DFT results

KRe3O2N4 (Cm) by r²SCAN+rVV10 → formation energy -0.61 eV per atom
RbCuZn3S4 (R3m) by HSEsol → formation energy -0.91 eV per atom
tetragonal LaYNb2O8 (I-4, no. 82) by DFT (r2SCAN) → formation energy -3.43 eV per atom
rhombohedral LiRh(CO3)2 (R-3, no. 148) by DFT (r2SCAN) → formation energy -1.49 eV per atom
LiCoCu2 (P-6m2) by DFT (r2SCAN) → formation energy 0.10 eV per atom
spinel ZnMn2O4 by r²SCAN+U+rVV10 → formation energy -1.97 eV per atom; vs experimental value: formation enthalpy = -1337 kJ/mol (hetaerolite, 298.15 K)
tetragonal Li2BeSiS4 (I-4, no. 82) by DFT (r2SCAN) → formation energy -1.23 eV per atom
tetragonal KMnSb (P4/nmm, no. 129) by r²SCAN+rVV10 → formation energy -0.54 eV per atom
monoclinic LaBiFe2O6 (Cm, no. 8) by DFT (r2SCAN) → formation energy -2.12 eV per atom
tetragonal KCo4S4 (I4/m, no. 87) by DFT (r2SCAN) → formation energy -0.56 eV per atom
Bi2O2S (Pnnm) by rev-vdW-DF2 → formation energy -1.07 eV per atom
tetragonal BaNb2P2 (I4/mmm, no. 139) by DFT (r2SCAN) → formation energy -1.01 eV per atom
chalcopyrite MgSiN2 by r²SCANh → formation energy -1.35 eV per atom
monoclinic CsCu2AuF8 (C2/m, no. 12) by DFT (r2SCAN) → formation energy -1.84 eV per atom
monoclinic BPO4 (Cc, no. 9) by DFT (r2SCAN) → formation energy -2.47 eV per atom
rhombohedral KAu3(CN)4 (R-3m, no. 166) by DFT (r2SCAN) → formation energy 0.13 eV per atom
trigonal LaPtI (P-3m1, no. 164) by r²SCAN+rVV10 → formation energy -1.45 eV per atom
BaFe2S3 (Cmcm) by r²SCAN+rVV10 → formation energy -1.24 eV per atom
trigonal KFe3TiO7 (P312, no. 149) by r²SCAN+U → formation energy -2.15 eV per atom
tetragonal Ba2HfReO6 (P4/mmm, no. 123) by hybrid DFT (HSE06) → formation energy -2.79 eV per atom
tetragonal Ca4P2O (I4/mmm, no. 139) by DFT-PBE → formation energy -1.69 eV per atom
monoclinic (H3O)YF4 (Cc, no. 9) by DFT-PBE → formation energy -2.52 eV per atom
Ag3AsS4 (Pmn21) by DFT-PBE → formation energy -0.09 eV per atom
monoclinic VTcF6 (C2/m, no. 12) by r²SCAN+U → formation energy -2.54 eV per atom